Calculated properties

| Compound | Space group | Method | Strongest infrared line [cm-1] | Strongest infrared line's intensity [km/mol] | Total infrared intensity [km/mol] | Highest polar longitudinal frequency [cm-1] |
|---|---|---|---|---|---|---|
| monoclinic YO(OH) | - | r2SCAN | 350 | 668 | 2477 | 3813 |
| IrAsP | P2₁/c, no. 14 | r2SCAN | 349 | 230 | 1281 | 462 |
| Mg2Ge3O8 | C2/m | r2SCAN | 438 | 2751 | 8343 | 782 |
| CaAl₂SiN₄ | Pmn2₁, no. 31 | r2SCAN | 660 | 1106 | 8820 | 971 |
| RbFeF₄ | Pbcm, no. 57 | r2SCAN+U and HSE06 | 564 | 416 | 1766 | 652 |
| CaMn₂As₂ | P3̄m1, no. 164 | r2SCAN and HSE06 | 217 | 553 | 1182 | 265 |
| Ti(CO3)2 | P21/c | r2SCAN | 1431 | 5482 | 19970 | 1656 |
| La₂CrO₆ | C2/c, no. 15 | r2SCAN | 271 | 1135 | 7418 | 991 |
| CsFeF₃ | C2/c, no. 15 | r2SCAN+U and HSE06 | 392 | 171 | 1064 | 464 |
| BaV₂F₁₂ | C2, no. 5 | r2SCAN+rVV10 and r2SCAN | 654 | 894 | 5095 | 807 |
| monoclinic NiP₂ | - | r2SCAN | 407 | 136 | 576 | 424 |
| Ba₄Nb₂O₉ | P6₃/m, no. 176 | r2SCAN | 619 | 5460 | 13485 | 773 |
| ErAsTe | Pnma, no. 62 | r2SCAN | 131 | 154 | 497 | 173 |
| InGa₂AlO₆ | C2/c, no. 15 | r2SCAN | 601 | 1193 | 6723 | 817 |
| Hf₂Pd₂GaSb | I4̄2d, no. 122 | r2SCAN | 186 | 242 | 936 | 214 |
| AlPSe₂S₂ | P222, no. 16 | r2SCAN+rVV10 and r2SCAN | 363 | 623 | 1743 | 591 |
| Y₆FeSi₂S₁₄ | P3, no. 143 | r2SCAN and HSE06 | 505 | 1877 | 12000 | 578 |
| SrLaFeSnO6 | Pc | r2SCAN+U and HSE06 | 252 | 923 | 9328 | 705 |
| Bi₂RuO₆ | C2/m, no. 12 | r2SCAN and PBEsol+U | 587 | 4464 | 17614 | 823 |
| monoclinic FePO4 | P21/c | r2SCAN+U and HSE06 | 1047 | 1232 | 6775 | 1241 |
| Cu2InAlSe3S | P1 | r2SCAN | 403 | 440 | 1744 | 423 |
| Lu₂Cu(SO₄)₂(TeO₃)₂ | P1̄, no. 2 | r2SCAN and HSE06 | 1163 | 2464 | 15224 | 1235 |
| SrGe₂O₅ | C2/c, no. 15 | r2SCAN | 719 | 926 | 5580 | 839 |
| LiY₃Si₂O₈F₂ | C2/c, no. 15 | r2SCAN | 913 | 1365 | 10769 | 1026 |
| C₂H₁₀N₂Nd₂O₁₆S₄ | P1̄, no. 2 | r2SCAN+rVV10 and r2SCAN | 3198 | 2376 | 21752 | 3366 |
| Na₃ScF₆ | P2₁/c, no. 14 | r2SCAN | 458 | 468 | 2366 | 590 |
| BaCu₂SiSeS₃ | P1, no. 1 | r2SCAN | 490 | 539 | 2054 | 533 |
| Mg₂In₃TiS₈ | R3̄m, no. 166 | r2SCAN and HSE06 | 213 | 1809 | 6575 | 392 |
| Bi₂(CO₃)₃ | I2₁3, no. 199 | r2SCAN | 1421 | 7193 | 13668 | 1526 |
| delafossite AgAlO₂ | R3̄m, no. 166 | r2SCAN | 481 | 1655 | 2762 | 820 |
| Lu₂W₃O₁₂ | C2/c, no. 15 | r2SCAN | 663 | 3206 | 13784 | 971 |
| AgCuIn₂S₄ | I4̄, no. 82 | r2SCAN | 280 | 581 | 2071 | 340 |